{"formula": "SrAg2SiS4", "sg": "I222", "xc": "an optimally tuned hybrid (PBE-based)", "tuned short-range exact-exchange mixing parameter [%]": 30.0, "quadratic spread of the Wannier function used to tune the functional [Å²]": 2.10}